Task: estimate the DFT (PBEsol) result for Sc substituting for Ca (Sc_Ca) in CaSrNI [#160] (1 in 7) (remark: doubtful).
Answer: net magnetic moment of the simulation cell (spin only) 0.479 Bohr magnetons and largest atomic spin magnetic moment 0.018 Bohr magnetons

Q: What does DFT (PBEsol) give for a neutral Si-on-Bi antisite in a sheet of SiBiTe3 (30-atom cell) (remark: doubtful)?
A: The net magnetic moment of the simulation cell (spin only) is 0.500 Bohr magnetons and the largest atomic spin magnetic moment is 0.097 Bohr magnetons.

Q: What does r²SCAN+D3(BJ) give for neutral Al on the Se site (Al_Se) (site 3 of 8) in ordered In₀.₂₅Ga₀.₅Al₀.₂₅Se [#156] (48-atom cell) (remark: doubtful: the moment doesn't fit the electron count, so bands are partly filled on this k-mesh)?
A: The net magnetic moment of the simulation cell (spin only) is 0.750 Bohr magnetons and the largest atomic spin magnetic moment is 0.112 Bohr magnetons.

Q: What does r²SCAN+rVV10 give for Nb substituting for Ti (Nb_Ti) in TiCs₂P₂ [#72] (1 in 6)?
A: The net magnetic moment of the simulation cell (spin only) is 1 Bohr magnetons and the largest atomic spin magnetic moment is 0.290 Bohr magnetons.

Task: estimate the HSE06 hybrid DFT result for Sn substituting for Pt (Sn_Pt) in L12 Pt₃Cr [#221] (1 in 24) (remark: doubtful).
Answer: net magnetic moment of the simulation cell (spin only) 26.09 Bohr magnetons

Q: What does r2SCAN meta-GGA give for the neutral S self-interstitial (Sᵢ) in AlCr₃Mn₂S₈ [#166] (28-atom cell)?
A: The net magnetic moment of the simulation cell (spin only) is 2 Bohr magnetons and the largest atomic spin magnetic moment is 4.306 Bohr magnetons.

Q: What does PBEsol+SOC give for Cr substituting for Al (4-fold site) in Bi2Al4O9 [Pbam] (1 in 8)?
A: The net magnetic moment of the simulation cell (spin only) is 2.982 Bohr magnetons, the largest atomic spin magnetic moment is 2.593 Bohr magnetons and the magnitude of the largest atomic orbital magnetic moment is 0.068 Bohr magnetons.

Q: What does SOGGA11 give for Sb substituting for Ge (Sb_Ge) in wurtzite-derived MnGeN₂ (1 in 8)?
A: The net magnetic moment of the simulation cell (spin only) is 0.967 Bohr magnetons and the largest atomic spin magnetic moment is 4.078 Bohr magnetons.

Task: estimate the HSE06 hybrid DFT result for Fe substituting for Pt (Fe_Pt) in Ag₃Pt [#221] (1 in 8).
Answer: net magnetic moment of the simulation cell (spin only) 3.33 Bohr magnetons and largest atomic spin magnetic moment 3.584 Bohr magnetons

Task: estimate the DFT (PBEsol) result for Ni substituting for Cr (Ni_Cr) in Cr₂MgO₄ [#141] (1 in 8) (remark: doubtful: the moment doesn't fit the electron count, so bands are partly filled on this k-mesh).
Answer: net magnetic moment of the simulation cell (spin only) 1.37 Bohr magnetons and largest atomic spin magnetic moment 2.677 Bohr magnetons

Q: What does DFT (PBEsol) give for a neutral vacancy on the Co sublattice (V_Co) in CoGeTe [#61] (24-atom cell) (remark: doubtful)?
A: The net magnetic moment of the simulation cell (spin only) is 0.448 Bohr magnetons and the largest atomic spin magnetic moment is 0.063 Bohr magnetons.

Q: What does mBJ give for vanadium substituting for Mg in chalcopyrite MgGeP₂ (1 in 8)?
A: The net magnetic moment of the simulation cell (spin only) is 3 Bohr magnetons and the largest atomic spin magnetic moment is 2.261 Bohr magnetons.

Task: estimate the r2SCAN meta-GGA result for Ti substituting for Zn (Ti_Zn) in Al₂ZnO₄ spinel [#227] (1 in 8).
Answer: net magnetic moment of the simulation cell (spin only) 1.986 Bohr magnetons

Task: estimate the DFT (PBEsol) result for Sn substituting for Sb (Sn_Sb) in RaSb₂O₆ [#162] (1 in 12) (remark: doubtful: the cell isn't fully relaxed).
Answer: net magnetic moment of the simulation cell (spin only) 1 Bohr magnetons and largest atomic spin magnetic moment 0.092 Bohr magnetons

Q: What does DFT (PBEsol) give for Y substituting for Sr (Y_Sr) (site 1 of 2) in RuZr₂Sr₃O₉ [#123] (1 in 6) (remark: doubtful)?
A: The net magnetic moment of the simulation cell (spin only) is 3.003 Bohr magnetons.

Task: estimate the r²SCAN+D3(BJ) result for Lu substituting for Ba (Lu_Ba) (8-fold site) in Ba₃SiO₅ [#140] (1 in 12).
Answer: net magnetic moment of the simulation cell (spin only) 1 Bohr magnetons and largest atomic spin magnetic moment 0.264 Bohr magnetons

Q: What does r²SCAN+rVV10 give for Bi substituting for S (Bi_S) (site 2 of 3) in SnGeS₃ [#14] (1 in 24)?
A: The net magnetic moment of the simulation cell (spin only) is 1 Bohr magnetons and the largest atomic spin magnetic moment is 0.222 Bohr magnetons.

Q: What does DFT (PBEsol) give for Ag substituting for Cd (Ag_Cd) (next to 1 S and 3 Se) in HgCd₅S₂Se₄ [#143] (1 in 15) (remark: doubtful)?
A: The net magnetic moment of the simulation cell (spin only) is 0.499 Bohr magnetons and the largest atomic spin magnetic moment is 0.068 Bohr magnetons.

Q: What does DFT (PBEsol) give for Cr substituting for Sc in delafossite ScCuO2 [R-3m] (1 in 7)?
A: The net magnetic moment of the simulation cell (spin only) is 3 Bohr magnetons and the largest atomic spin magnetic moment is 2.767 Bohr magnetons.

Task: estimate the r²SCAN+rVV10 result for neutral Li in an interstitial position (Liᵢ) in AlBr₄ [#2] (30-atom cell).
Answer: net magnetic moment of the simulation cell (spin only) 1 Bohr magnetons and largest atomic spin magnetic moment 0.381 Bohr magnetons

Q: What does HSE06 hybrid DFT give for P substituting for Se (P_Se) in LaSrAsSe [#160] (1 in 7) (remark: doubtful)?
A: The net magnetic moment of the simulation cell (spin only) is 0.500 Bohr magnetons and the largest atomic spin magnetic moment is 0.090 Bohr magnetons.

Q: What does TASK give for Cu substituting for Ge in MnGaGe [P4/nmm] (1 in 8) (remark: doubtful)?
A: The net magnetic moment of the simulation cell (spin only) is 25.11 Bohr magnetons.

Q: What does r²SCAN+D3(BJ) give for Hg substituting for Al (next to 1 Cl) in Al2Te2ClI [Cm] (1 in 12)?
A: The net magnetic moment of the simulation cell (spin only) is 1 Bohr magnetons and the largest atomic spin magnetic moment is 0.402 Bohr magnetons.

Task: estimate the r²SCAN+D3(BJ)-ATM result for a neutral vacancy on the Ga sublattice (V_Ga) (site 2 of 2) in AlGa₂N₃ [#157] (36-atom cell).
Answer: net magnetic moment of the simulation cell (spin only) 3 Bohr magnetons and largest atomic spin magnetic moment 0.597 Bohr magnetons

Task: estimate the optB86b-vdW result for As substituting for O (3-fold site) in Ca4Al6O13 [I-43m] (1 in 26).
Answer: net magnetic moment of the simulation cell (spin only) 1 Bohr magnetons and largest atomic spin magnetic moment 0.353 Bohr magnetons

Q: What does DFT (PBEsol) give for a neutral Sn vacancy in MgZn3Sn2O8 [C2/m] (28-atom cell)?
A: The net magnetic moment of the simulation cell (spin only) is 4 Bohr magnetons and the largest atomic spin magnetic moment is 0.665 Bohr magnetons.

Q: What does r2SCAN meta-GGA give for a neutral vacancy on the I sublattice (V_I) in MnRb₂I₆ [#225] (36-atom cell) (remark: doubtful)?
A: The net magnetic moment of the simulation cell (spin only) is 13 Bohr magnetons.

Task: estimate the r²SCAN+rVV10 result for Cl substituting for S (Cl_S) (site 3 of 3) in PtZrS₃Se [#156] (1 in 12) (remark: doubtful).
Answer: net magnetic moment of the simulation cell (spin only) 0.333 Bohr magnetons and largest atomic spin magnetic moment 0.057 Bohr magnetons

Task: estimate the r2SCAN meta-GGA result for N substituting for O (N_O) (site 1 of 4) in V₅K₃O₁₄ [#157] (1 in 28).
Answer: net magnetic moment of the simulation cell (spin only) 1 Bohr magnetons and largest atomic spin magnetic moment 0.664 Bohr magnetons

Task: estimate the HSE06 hybrid DFT result for neutral Zn on the Sb site (Zn_Sb) in Zn₃SbI₃ [#6] (28-atom cell) (remark: doubtful).
Answer: net magnetic moment of the simulation cell (spin only) 0.000 Bohr magnetons and largest atomic spin magnetic moment 0.000 Bohr magnetons

Q: What does mTASK give for Cu substituting for Mg in K2Mg2AsBi [P4mm] (1 in 8) (remark: doubtful)?
A: The net magnetic moment of the simulation cell (spin only) is 0.333 Bohr magnetons and the largest atomic spin magnetic moment is 0.054 Bohr magnetons.

Task: estimate the DFT (PBEsol) result for K substituting for Ta (K_Ta) in M-TaGdO₄ (1 in 8).
Answer: net magnetic moment of the simulation cell (spin only) 52 Bohr magnetons and largest atomic spin magnetic moment 6.863 Bohr magnetons